Simulation summary

Calculations on InAl8 (space group I4/mmm) with DFT (r2SCAN) yield a N(E) within ~0.2 eV of EF of 0.401 states/eV per atom.